Computed values

Crystal, System, Theory, Result
gas-phase oxidative addition of H2 to Rh(acac) to form RhH2(acac), acac: acetylacetonate, ωB97X-D3(BJ), H-H distance (reacting bond in the second reactant) 0.76 Å; H-H Mayer bond order (reacting bond in the second reactant) 1.00
gas-phase adduct of SiH3N(CH3)2 with HCl preceding protonolysis to SiH2ClN(CH3)2 and H2, spin-zero state, ωB97X-D3(BJ), H-H distance (bond that the reaction forms) 3.03 Å; H-H Mayer bond order (bond that the reaction forms) 0.00
the transition state of the gas-phase addition MoO2I2 + H2 → MoH(O)(OH)I2, singlet path, ωB97X-D3(BJ), H-H distance (breaking bond) 1.07 Å; H-H Mayer bond order (breaking bond) 0.32; Mo-H distance (forming bond) 1.82 Å; Mo-H Mayer bond order (forming bond) 0.60; H-O distance (forming bond) 1.26 Å; H-O Mayer bond order (forming bond) 0.39
gas-phase abstraction pathway from SiH(CH3)3 + H to Si(CH3)3 + H2, -, ωB97X-D3(BJ), H-H distance (new bond in the second product) 0.76 Å; H-H Mayer bond order (new bond in the second product) 1.00
transition state of the gas-phase oxidative addition Rh(acac) + H2 → RhH2(acac), "singlet path, step 2 of 2; acac: acetylacetonate", ωB97X-D3(BJ), H-H distance (bond that the reaction breaks) 1.24 Å; H-H Mayer bond order (bond that the reaction breaks) 0.25; Rh-H distance (shorter bond that the reaction forms) 1.54 Å; Rh-H Mayer bond order (shorter bond that the reaction forms) 0.74; Rh-H distance (longer bond that the reaction forms) 1.56 Å; Rh-H Mayer bond order (longer bond that the reaction forms) 0.72
transition state of the gas-phase oxidative addition Ir(Me-amd)(CO)2 + H2 → IrH2(Me-amd)(CO)2, "singlet path; Me-amd: N,N'-dimethylacetamidinate", ωB97X-D3(BJ), H-H distance (breaking bond) 0.87 Å; H-H Mayer bond order (breaking bond) 0.67; Ir-H distance (shorter forming bond) 1.79 Å; Ir-H Mayer bond order (shorter forming bond) 0.33; Ir-H distance (longer forming bond) 1.87 Å; Ir-H Mayer bond order (longer forming bond) 0.28
gas-phase reaction CH3CH2SH + SiH(NH2)3 → H2 + Si(NH2)3(SCH2CH3), second reactant: a molecular model of a hydride on nitride; surface modeled: silicon nitride, ωB97X-D3(BJ), H-H distance (new bond in the first product) 0.76 Å; H-H Mayer bond order (new bond in the first product) 1.00; Si-S distance (new bond in the second product) 2.13 Å; Si-S Mayer bond order (new bond in the second product) 1.13; Hirshfeld charge on the Si in the second product 0.41 e
the transition state of the gas-phase oxidative addition IrCp + H2 → IrH2Cp, triplet path, ωB97X-D3(BJ), H-H distance (breaking bond) 0.76 Å; H-H Mayer bond order (breaking bond) 0.97; Ir-H distance (shorter forming bond) 3.00 Å; Ir-H Mayer bond order (shorter forming bond) 0.03; Ir-H distance (longer forming bond) 3.76 Å; Ir-H Mayer bond order (longer forming bond) 0.00
the transition state of the gas-phase protolysis SiHCl3 + CH3CH(CH3)OH → SiCl3OCH(CH3)2 + H2, singlet path, ωB97X-D3(BJ), H-H distance (forming bond) 1.11 Å; H-H Mayer bond order (forming bond) 0.37
the gas-phase addition MoO2Cl2 + H2 → MoH(O)(OH)Cl2, -, ωB97X-D3(BJ), "H-H distance (broken bond, in the product) 4.01 Å; H-H Mayer bond order (broken bond, in the product) 0.00; Mo-H distance (new bond in the product) 1.66 Å; Mo-H Mayer bond order (new bond in the product) 0.91; H-O distance (new bond in the product) 0.97 Å; H-O Mayer bond order (new bond in the product) 0.94"
transition state of the gas-phase reaction MoH2Cp2 + Si(OH)(NH2)3 → MoH(OSi(NH2)3)Cp2 + H2, singlet path; second reactant: a molecular model of a silanol on nitride; surface modeled: silicon nitride, ωB97X-D3(BJ), H-H distance (forming bond) 0.80 Å; H-H Mayer bond order (forming bond) 0.76
the transition state of the gas-phase protolysis SiH3N(CH3)2 + HCl → SiH2ClN(CH3)2 + H2, singlet path, ωB97X-D3(BJ), H-H distance (forming bond) 0.89 Å; H-H Mayer bond order (forming bond) 0.51
the gas-phase oxidative addition RhCl(PF3) + H2 → RhH2Cl(PF3), -, ωB97X-D3(BJ), "H-H distance (broken bond, in the product) 2.02 Å; H-H Mayer bond order (broken bond, in the product) 0.00; Rh-H distance (new bond in the product) 1.50 Å; Rh-H Mayer bond order (new bond in the product) 0.94; Hirshfeld charge on the Rh in the product 0.27 e"
the gas-phase abstraction Si(CH3)3(N(CH3)2) + H → Si(CH2)(CH3)2(N(CH3)2) + H2, -, ωB97X-D3(BJ), H-H distance (new bond in the second product) 0.76 Å; H-H Mayer bond order (new bond in the second product) 1.00